We ran GGA-PBEsol on the point defect Rh_Ge in zinc-blende Ge0.5Si0.5 (F-43m) (ordered model, neutral, 1 unpaired electron) (remark: rough, as its electronic state depends on the k-points) and found that its minimum principal value of the onsite force-constant tensor Φ_ii of the rhodium atom is 14.1 eV/Å², its middle eigenvalue of the on-site force-constant matrix of Rh is 14.1 eV/Å² and its Rh self-force constant along the stiffest principal axis is 16.6 eV/Å².